Within PET-OMAD-S (machine-learned potential), LiMgP (space group Pnma) is found to have an enthalpy of formation of -0.75 eV per atom. monoclinic ordered ZnSe0.5Te0.5 (space group P2) was studied in MACE-MPA-0 (machine-learned potential) (remark: without LO-TO splitting), where its highest phonon wavenumber at q = 0 (without LO–TO splitting) equals 201 cm-1. In experiments on TiO2 (P42/mnm), the band gap is 3.0 eV (rutile). rutile TiO2 (space group P4_2/mnm) was studied in HSEsol, where its computed bandgap energy equals 3.27 eV. tetragonal NaC (space group I4_1/acd) ((001) plane strained biaxially by +2.25%, remaining dimensions unchanged) was studied in PBE, where its strain-induced change in total energy equals 3.867 meV per atom and its direction-averaged in-plane stress σip (positive for tension) equals 1.516 GPa. cubic perovskite BaTiO3 was studied in rigid-ion Morse (force field), where its energy difference ΔE with respect to the R3m phase equals 0.00 meV per atom. trigonal MgHg2S3 (space group P3m1) was studied in LDA (remark: without LO-TO splitting), where its highest phonon wavenumber at q = 0 (without LO–TO splitting) equals 356 cm-1. Within HSE06@PBE, orthorhombic ordered W0.25Mo0.75Te2 (space group Pmm2) is found to have a computed minimum direct energy gap of 1.214 eV. monoclinic InGaAl4N6 (space group Cm) was studied in PBEsol (remark: doubtful), where its directionally averaged hole effective mass (harmonic mean) equals 0.808 mₑ.